Computed values

formula & symmetry & system & theory & remark & result \\
\hline
Ag$_2$Al$_2$STe$_3$ & #5 & - & rMS-RPBEl & doubtful: it includes the strain energy of another functional's geometry & ΔE$_f$ -0.43 eV per atom \\
BaCoSe$_2$O$_8$ & #148 & substitutional nitrogen on the oxygen site (4-fold site), substitution level 1/24 & r²SCAN & - & lattice constant a 4.995 Å; lattice parameter c 23.03 Å; average distance from the impurity site to its closest neighbour 1.654 Å; volumetric strain based on volume per atom 0.883 % \\
Li2SnF6 & P42/mnm & (001) surface, 9.2 Å film & DFT-LDA & - & calculated lowest direct band-gap energy E$_{dir}$ 4.988 eV \\
Ni$_5$AlAs & #123 & - & r²SCAN & - & atomic volume 11.8 Å3/atom \\